amorphous InGaZnO<sub>4</sub>, O atom (bonded to 1 In, 1 Ga and 1 Zn; 3.31 Å from the defect) at interstitial H (charge -1; as a hydroxyl; nearest metals Zn at 2.4 Å, In at 2.6 Å, In at 2.6 Å, Zn at 2.8 Å and In at 3.2 Å); r²SCAN (remark: not checked against measurements; a learned potential made the glass; it may ionize in a larger cell; metals trap two of the electrons, and in HSE06 such forms are almost never as stable as charge +1; includes a lasting rearrangement of the glass; without the cell's charged background, about 0.2 eV higher per unit of positive charge; with the core hole its sign may differ); initial-state O 1s core-level binding energy shift relative to the O average in the defect-free film: -0.33 eV; defect-induced initial-state shift in the O 1s binding energy of the same atom: 0.15 eV